Task: estimate the OFR2 result for Mg2Hg2ZnTe5 (I-4m2) ((001) biaxial strain, ε = +1%).
Answer: me* 0.09 m_e

Q: What does DFT (PBEsol) give for LuTaO4 (Cmc21) (+3% uniaxial strain along [001])?
A: The me* is 1.62 m_e.

Q: What does MS1 give for LiCuPb2Cl6 (R3)?
A: The me* is 1.18 m_e.

Task: estimate the r2SCAN+rVV10 result for SnGeSe2 (Pmn21) (+1% uniaxial strain along [100], other dimensions held).
Answer: me* 0.32 m_e

Q: What does r2SCAN+rVV10 give for TiPt2S2Se4 (Cm)?
A: The me* is 0.56 m_e.

Q: What does HSE06+D3 give for C2F6Hg2O6Se2 (P-1) (at 1.5 GPa) (remark: doubtful)?
A: The me* is 1.13 m_e.

Task: estimate the DFT (PBEsol) result for MgZnHg2SeTe3 (Aem2) (remark: doubtful: the gap is so narrow that the bands may be inverted).
Answer: me* 0.04 m_e

Q: What does TASK give for C8H6CrS4 (P-1) (remark: doubtful)?
A: The me* is 2.19 m_e.

Task: estimate the DFT (PBEsol) result for MgZn5O6 (C222) (-1.6% biaxial strain in the (010) plane).
Answer: me* 0.18 m_e

Q: What does DFT (r2SCAN) give for HfTi7O16 (P1) (ε = +2% along [001], all other strain components zero)?
A: The me* is 2.00 m_e.

Task: estimate the DFT (r2SCAN) result for Cd2Mg5S4Se3 (R3m).
Answer: me* 0.28 m_e

Q: What does r2SCAN+rVV10 give for C10H10Cl2N2Pd (C2/m) (remark: doubtful)?
A: The me* is 2.15 m_e.

Task: estimate the rev-vdW-DF2 result for COS (R3m) ((10-10) biaxial strain, ε = -1%) (remark: doubtful).
Answer: me* 1.80 m_e

Task: estimate the TASK result for Sr2CdO3 (I4/mmm).
Answer: me* 0.41 m_e

Task: estimate the rVV10 result for C5H10N10O2 (P-1) (remark: doubtful).
Answer: me* 6.36 m_e

Q: What does v2-sregTM give for Sr2ZnF6 (I4/mmm)?
A: The me* is 0.54 m_e.